Within Boltzmann equation in r2SCAN+rVV10, TlCu₃In₆SiTe₁₃ in #1 (temperature: 300) is found to have an average κ_lat (r2SCAN+vdW, 300 K) of 0.34 W/m-K, a 300 K lattice thermal conductivity (LTC) in the lowest-κ direction from r2SCAN Boltzmann transport calculations of 0.29 W/m-K, a r2SCAN Boltzmann-transport lattice thermal conductivity anisotropy (highest/lowest direction) at 300 K of 1.30, a mean fractional phonon linewidth at T = 300 K from r²SCAN Boltzmann transport calculations of 3.96 % and a fraction of the phonon thermal conductivity carried by interband tunneling at 300 K (r2SCAN BTE) of 37.62 %.

Within Boltzmann equation in r2SCAN+rVV10, chalcopyrite magnesium silicon arsenide (temperature: 300) is found to have an average κ_lat (r2SCAN+vdW, 300 K) of 19.7 W/m-K, a 300 K lattice thermal conductivity (LTC) in the lowest-κ direction from r2SCAN Boltzmann transport calculations of 19.66 W/m-K, a r2SCAN Boltzmann-transport lattice thermal conductivity anisotropy (highest/lowest direction) at 300 K of 1.01, a mean fractional phonon linewidth at T = 300 K from r²SCAN Boltzmann transport calculations of 0.54 % and a fraction of the phonon thermal conductivity carried by interband tunneling at 300 K (r2SCAN BTE) of 0.67 %.

MgAl₂SiAs₄ in #82 (temperature: 300) was studied in Boltzmann equation in r2SCAN+rVV10, where its average κ_lat (r2SCAN+vdW, 300 K) equals 34.0 W/m-K, its 300 K lattice thermal conductivity (LTC) in the lowest-κ direction from r2SCAN Boltzmann transport calculations equals 30.85 W/m-K, its r2SCAN Boltzmann-transport lattice thermal conductivity anisotropy (highest/lowest direction) at 300 K equals 1.15, its mean fractional phonon linewidth at T = 300 K from r²SCAN Boltzmann transport calculations equals 0.38 % and its fraction of the phonon thermal conductivity carried by interband tunneling at 300 K (r2SCAN BTE) equals 0.20 %.

molybdenite (molybdenum disulphide) in #194 (temperature: 300) was studied in Boltzmann equation in r2SCAN+rVV10, where its average κ_lat (r2SCAN+vdW, 300 K) equals 68.3 W/m-K, its 300 K lattice thermal conductivity (LTC) in the lowest-κ direction from r2SCAN Boltzmann transport calculations equals 4.39 W/m-K, its r2SCAN Boltzmann-transport lattice thermal conductivity anisotropy (highest/lowest direction) at 300 K equals 22.87, its mean fractional phonon linewidth at T = 300 K from r²SCAN Boltzmann transport calculations equals 0.19 % and its fraction of the phonon thermal conductivity carried by interband tunneling at 300 K (r2SCAN BTE) equals 0.05 %. In the lab, MoS2 (P63/mmc) shows a thermal conductivity of 50 W/(m K) (multilayer, approximate).

Sc₂OSe₂ in #12 (temperature: 300) was studied in Boltzmann equation in r2SCAN+rVV10, where its average κ_lat (r2SCAN+vdW, 300 K) equals 3.35 W/m-K, its 300 K lattice thermal conductivity (LTC) in the lowest-κ direction from r2SCAN Boltzmann transport calculations equals 2.88 W/m-K, its r2SCAN Boltzmann-transport lattice thermal conductivity anisotropy (highest/lowest direction) at 300 K equals 1.28, its mean fractional phonon linewidth ⟨Γ/ω⟩ at T = 300 K from vdW-corrected r²SCAN equals 2.0 % and its fraction of the phonon thermal conductivity carried by interband tunneling at 300 K (r2SCAN BTE) equals 12.49 %.

Within Boltzmann equation in r2SCAN+rVV10, W₂Se₃S in #156 (temperature: 300) is found to have an average κ_lat (r2SCAN+vdW, 300 K) of 47.1 W/m-K, a 300 K lattice thermal conductivity (LTC) in the lowest-κ direction from r2SCAN Boltzmann transport calculations of 1.93 W/m-K, a r2SCAN Boltzmann-transport lattice thermal conductivity anisotropy (highest/lowest direction) at 300 K of 36.15, a mean fractional phonon linewidth at T = 300 K from r²SCAN Boltzmann transport calculations of 0.19 % and a fraction of the phonon thermal conductivity carried by interband tunneling at 300 K (r2SCAN BTE) of 0.05 %.

Within Boltzmann equation in r2SCAN+rVV10, TiOSe in #87 (temperature: 300) (remark: without scattering by electrons; metallic, and in good metals electrons carry most of the heat; the lattice part leaves out scattering by electrons, so may be too high) is found to have an average κ_lat (r2SCAN+vdW, 300 K) of 3.05 W/m-K, a 300 K lattice thermal conductivity (LTC) in the lowest-κ direction from r2SCAN Boltzmann transport calculations of 2.04 W/m-K and a r2SCAN Boltzmann-transport lattice thermal conductivity anisotropy (highest/lowest direction) at 300 K of 2.49.

Within Boltzmann equation in r2SCAN+rVV10, Ta₂SiTe₄ in #2 (temperature: 300) is found to have an average κ_lat (r2SCAN+vdW, 300 K) of 13.1 W/m-K, a 300 K lattice thermal conductivity (LTC) in the lowest-κ direction from r2SCAN Boltzmann transport calculations of 1.71 W/m-K, a r2SCAN Boltzmann-transport lattice thermal conductivity anisotropy (highest/lowest direction) at 300 K of 11.27, a mean fractional phonon linewidth at T = 300 K from r²SCAN Boltzmann transport calculations of 0.50 % and a fraction of the phonon thermal conductivity carried by interband tunneling at 300 K (r2SCAN BTE) of 0.71 %.

CdInGaSnP₄ in #82 (temperature: 300) was studied in Boltzmann equation in r2SCAN+rVV10, where its average κ_lat (r2SCAN+vdW, 300 K) equals 24.2 W/m-K, its 300 K lattice thermal conductivity (LTC) in the lowest-κ direction from r2SCAN Boltzmann transport calculations equals 22.90 W/m-K and its r2SCAN Boltzmann-transport lattice thermal conductivity anisotropy (highest/lowest direction) at 300 K equals 1.08.

Hf(TeO₃)₂ in #14 (temperature: 300) was studied in Boltzmann equation in r2SCAN+rVV10, where its average κ_lat (r2SCAN+vdW, 300 K) equals 1.5 W/m-K, its 300 K lattice thermal conductivity (LTC) in the lowest-κ direction from r2SCAN Boltzmann transport calculations equals 1.13 W/m-K, its r2SCAN Boltzmann-transport lattice thermal conductivity anisotropy (highest/lowest direction) at 300 K equals 1.57, its mean fractional phonon linewidth at T = 300 K from r²SCAN Boltzmann transport calculations equals 3.60 % and its fraction of the phonon thermal conductivity carried by interband tunneling at 300 K (r2SCAN BTE) equals 19.00 %.

Within Boltzmann equation in r2SCAN+rVV10, Cs₂Ag₂Cu₂TaVTe₈ in #4 (temperature: 300) is found to have an average κ_lat (r2SCAN+vdW, 300 K) of 0.37 W/m-K, a 300 K lattice thermal conductivity (LTC) in the lowest-κ direction from r2SCAN Boltzmann transport calculations of 0.23 W/m-K, a r2SCAN Boltzmann-transport lattice thermal conductivity anisotropy (highest/lowest direction) at 300 K of 1.93, a mean fractional phonon linewidth at T = 300 K from r²SCAN Boltzmann transport calculations of 2.86 % and a fraction of the phonon thermal conductivity carried by interband tunneling at 300 K (r2SCAN BTE) of 22.73 %.

BiAsSe₃ in #62 (temperature: 300) was studied in Boltzmann equation in r2SCAN+rVV10, where its average κ_lat (r2SCAN+vdW, 300 K) equals 1.05 W/m-K, its mean fractional phonon linewidth at T = 300 K from r²SCAN Boltzmann transport calculations equals 4.87 % and its fraction of the phonon thermal conductivity carried by interband tunneling at 300 K (r2SCAN BTE) equals 18.96 %.